When TeS4O14 (space group P21/c) is calculated with DFT-HSE06, the calculated least direct gap is 5.22 eV and the calculated band gap with spin-orbit coupling is 5.04 eV.
When TiPoO4 (space group C2/c) is calculated with r2SCANh, the calculated least direct gap is 3.63 eV, the calculated band gap with spin-orbit coupling is 2.98 eV, the density is 7.56 g/cm³ and the energy above competing phases is 21 meV/atom.
Experiment gives MnF2 (rutile, P42/mnm) a band gap of 9.0 eV. We ran DFT-HSE06 on MnF2 (space group Fm-3m) and found that its calculated least direct gap is 5.31 eV.
When LaY(BH4)6 (space group Fm-3) is calculated with DFT-HSE06, the calculated least direct gap is 5.99 eV and the calculated band gap with spin-orbit coupling is 5.96 eV.
When (SF3)(BF4) (space group Cmc21) is calculated with HSE06+D3, the calculated least direct gap is 7.82 eV, the density is 2.05 g/cm³ and the energy above competing phases is 8 meV/atom.
We ran DFT-HSE06 on KSnSb (space group R3̄m) and found that its calculated least direct gap is 0.74 eV.
We ran DFT-HSE06 on Ba₂AuBi (space group Fm3̄m) and found that its calculated least direct gap is 1.16 eV.
Experiment gives Bi2Ti2O7 (Fd-3m) a band gap of 2.9 eV (powder). We ran DFT-r2SCAN on Bi2Ti2O7 (space group I-42d) and found that its calculated least direct gap is 2.83 eV.
We ran DFT-r2SCAN on Cs2LuGaO4 (space group Cc) and found that its calculated least direct gap is 3.07 eV.
We ran DFT-HSE06 on La₃Ga₂AlCr₂O₁₂ (space group I4̄2d) and found that its calculated least direct gap is 4.58 eV and its calculated band gap with spin-orbit coupling is 4.55 eV.
We ran DFT-HSE06 on γ-C2S (space group Pnma) and found that its calculated least direct gap is 6.06 eV.
We ran DFT-HSE06 on gold(III) phosphate (space group C2/c) and found that its calculated least direct gap is 3.56 eV and its calculated band gap with spin-orbit coupling is 3.64 eV.
When Rb2Sn2O3 (space group R-3m) is calculated with DFT-HSE06, the calculated least direct gap is 1.64 eV.
As measured, BeSe (F-43m) has a smallest direct gap of 5.5 eV (zincblende, direct gap at zone centre) and a density of 4.315 g/cm³ (sphalerite). We ran DFT-HSE06 on B3 beryllium selenide and found that its calculated least direct gap is 5.43 eV, its density is 4.28 g/cm³ and its energy above competing phases is -939 meV/atom.
When LaCrS₃ (space group Pnma) is calculated with DFT-HSE06, the calculated least direct gap is 1.28 eV and the calculated band gap with spin-orbit coupling is 1.25 eV.
When BiNOF₆ (space group P1) (spin-unpolarized) is calculated with r2SCAN+rVV10, the calculated least direct gap is 3.53 eV.
When NaInGeSiAs₄ (space group I4̄) is calculated with DFT-HSE06, the calculated least direct gap is 0.84 eV.
We ran DFT-HSE06 on potassium trifluoromethanolate (space group P3̄m1) and found that its calculated least direct gap is 8.18 eV.
We ran r2SCAN+U on MnPt₃O₆ (space group Cmmm) and found that its calculated least direct gap is 0.49 eV.
When dysprosium orthoaluminate (space group P6₃/mmc) is calculated with DFT-HSE06 (remark: 4f levels left out), the calculated least direct gap is 5.63 eV.
We ran DFT-HSE06 on KSiAsTe (space group Pca21) and found that its calculated least direct gap is 2.40 eV and its calculated band gap with spin-orbit coupling is 1.87 eV.
We ran DFT-HSE06 on InZrF₅ (space group Cmce) and found that its calculated least direct gap is 4.14 eV.
We ran DFT-HSE06 on ordered Hf₀.₅Zr₀.₅O₂ (space group Pmma) and found that its calculated least direct gap is 5.66 eV.
We ran DFT-HSE06 on barylite-1O (BaBe₂Si₂O₇) and found that its calculated least direct gap is 7.98 eV and its calculated band gap with spin-orbit coupling is 7.63 eV.